DFT results

Formula  Case  Method  Remark  Infrared intensity (per cell, field normal to the surface) [km/mol]
(101) surface of α-cristobalite SiO₂ with 4.9 Q³ silanols/nm²  band of the O-H stretch of OH bonded to Si (one mode per cell) at the reacting site before the step O-SiMe3* + SiCl4 → O-SiCl3* + SiMe3Cl (earlier: SiMe3(NMe2) binds at O-H and loses NMe2 as HNMe2), in-plane cell area of 1.6 nm²  DFT-PBEsol  not checked against measurements  32